Simulation summary

## NiAg2Cu3Sn6 (P3m1)
DFT-LDA results
density of states within about 0.4 eV of the Fermi energy: 0.390 states/eV per atom

## Ti6MoCu (Cmmm)
HSE06 hybrid DFT results
density of states within about 0.4 eV of the Fermi energy: 0.945 states/eV per atom

## TaW3Si8 (C2/m), +3.6% shear strain between [001] and [010]
r2SCAN meta-GGA results
density of states within about 0.4 eV of the Fermi energy: 0.197 states/eV per atom
ΔE vs. the undeformed cell: 10.74 meV per atom
tangential stress: 6.944 GPa

## ZnAu2MgBa (No. 5)
DFT (PBEsol) results
density of states within about 0.4 eV of the Fermi energy: 0.469 states/eV per atom
energy relative to the I-4m2 ordering: 6.096 meV per atom

## IrCoSb2O8 (No. 2), +1.5% equibiaxial strain in (010)
MGGAC results
density of states within about 0.4 eV of the Fermi energy: 0.429 states/eV per atom

## Cu4Cd3GeBi4 (No. 215)
HSE06 hybrid DFT results
density of states within about 0.4 eV of the Fermi energy: 0.254 states/eV per atom

## MgScAu4Zn2 (R-3m), R-3m order with 100% unlike pairs
DFT (PBEsol) results
density of states within about 0.4 eV of the Fermi energy: 0.355 states/eV per atom

## Ta2Nb2Cr6CoNi (P2/m)
DFT-LDA results
density of states within about 0.4 eV of the Fermi energy: 1.271 states/eV per atom